- (110) bcc elemental iron surface, 9.8 Å film: GGA-PBEsol surface formation energy 2.91 J m⁻² [expt.: Fe (bcc, Im-3m): mean surface energy = 2.1 J/m²]
- (001) scheelite-type lutetium vanadate surface, 5.5 Å film: GGA-PBE (remark: doubtful: it includes the strain energy of another functional's geometry) surface formation energy 0.56 J m⁻²
- (11-20) α-lithium aluminium oxide surface, 7.1 Å film: PBEsol+D3(BJ) (remark: doubtful: it includes the strain energy of another functional's geometry) surface formation energy 2.94 J m⁻²
- (001) B1 columbium carbide surface, 13.4 Å film: GGA-PBEsol (remark: doubtful: it includes the strain energy of another functional's geometry) surface formation energy 1.67 J m⁻² [expt.: NbC (Fm-3m): mean surface energy = 2.35 J/m²]
- (100) RuB2-type osmium diboride surface, 5.7 Å film: PET-MAD-S 1.6 (machine-learned potential) surface formation energy 2.70 J m⁻²
- (010) α-calcium dihydride surface, 7.1 Å film: SCAN (remark: doubtful: it includes the strain energy of another functional's geometry) surface formation energy 0.73 J m⁻²
- (001) rocksalt cadmium monoxide surface, 18.8 Å film: GGA-PBEsol surface formation energy 0.68 J m⁻² [expt.: CdO (Fm-3m): mean surface energy = 0.5 J/m² (rough surface enthalpy from heat of dissolution of powder, heat of solution calorimetry)]
- (100) IrCoGeSi surface (#4), 18.8 Å film: GGA-PBE surface formation energy 1.16 J m⁻²